DFT results

When one impact of a neutral 5 eV H atom on clean TiN(100) surface (incident along the normal, aimed at a point 0.1 Å from the highest Ti atom, on a line that passes 0.10 Å from Ti 0.2 Å below the top and 0.10 Å from N 2.2 Å below the top, slab at 0 K) is calculated with r²SCAN molecular dynamics (remark: not checked against measurements; the error in the total energy is over a tenth of the energy lost; one trajectory, not a mean; leaves out the loss to the electrons, which may be larger), the kinetic energy of the reflected H is 4.67 eV and the share of its energy that the reflected H keeps is 93.5 %.